{"compound": "extra carbon atom in an interstitial position near the SiO2/SiC(11-20) boundary (4H polytype)", "system": "a-SiO2, distance to interface 1 = 0.9 Å, q = +2: bonds to 1 C + 2 Si, q = -2: bonds to 1 C + 2 Si", "method": "HSE06", "remark": "one site in one model", "total spin magnetization in charge state 0 [μB]": 0.00, "d_min of the C atom (bond to O, q = 0) [Å]": 1.207, "intrinsic atomic orbital charge, C atom, q = 0 [e]": -0.14}